Computed values

[HSE06@PBE] MgZnTe2 (11-20) surface [P3m1, No. 156], 8.8 Å slab: calculated energy band gap = 3.1 eV
[GGA-PBEsol] Ge3Si (11-20) surface [P3m1, No. 156], slab thickness 11.8 Å, H-passivated: E_vac − E_CBM = 3.5 eV
[HSEsol] ScAlN2, (110) slab, t_film ≈ 8 Å, surface ∥ parent {100}_cubic, outermost Sc → Y: ionization potential = 2.4 eV
[GGA-PBEsol] In4Al2As5Sb [Cm], neutral As vacancy (site 4 of 5), 36-atom cell, from the pure elements (remark: doubtful): formation energy = 2.4 eV
[TPSS] MoSSe [P63mc, No. 186], 2D slab, number of layers: 4 (remark: doubtful): workfunction = 3.6 eV
[vdW-DF-cx] theta-Al2Cu (101) surface, 3.8 Å slab: workfunction = 4.3 eV
[GGA-PBE] HgCd2S2Se [P3m1, No. 156], point defect In(Cd) (next to 1 S and 3 Se), 1 in every 8 substituted: substitution energy = 0.4 eV
[PBE+D3] Ga4PAsSb2 [P3m1], neutral As-on-Sb antisite (site 2 of 2), 32-atom cell, from the pure elements: formation energy = -0.5 eV
[LDA] WMoO6 [Pm]: calculated energy band gap = 1.3 eV
[BLYP] Hf3ZrTi2N6 [P-1], neutral Ti-on-Hf antisite (site 1 of 2), 24-atom cell, from the pure elements (remark: doubtful: it includes the strain energy of another functional's geometry): formation energy = -0.3 eV
[rev-vdW-DF2] MgIn2Se4 [R-3m], neutral Mg-on-In antisite, 28-atom cell, from the pure elements: formation energy = -0.6 eV
[GGA-PBE] beta-Zr2N2S, point defect Zr(i)[0], 40-atom host supercell (remark: doubtful): total spin magnetic moment of the cell = 0.174 Bohr magnetons, highest spin magnetic moment among all atomic sites = 0.050 Bohr magnetons